{"compound": "Dy2O6Rb3Tm", "space_group": "No. 12", "method": "r2SCAN shifted to the HSE06 gap", "refractive index in the long-wavelength limit": 1.83, "ε∞": 3.34, "n at 589 nm": 1.86, "Δn (long-wavelength limit)": 0.060, "birefringence at a wavelength of 589 nm": 0.064, "Abbe no.": 43}